Calculated properties

PET-OMat-S (machine-learned potential) predicts that Ag<sub>2</sub>Al<sub>3</sub> intermetallic [P-3m1] (-4.5% axial strain in the [0001] direction) has an E<sub>strain</sub> of 13.11 meV per atom and a stress along the uniaxial loading direction (positive for tension) of -5.348 GPa.
PBEsol gives Sn2GeSiO8 [Cmmm] (-1.5% biaxial strain in the (010) plane) an E<sub>strain</sub> of 10.74 meV per atom and an average in-plane normal stress (+ tensile, − compressive) of -10.91 GPa.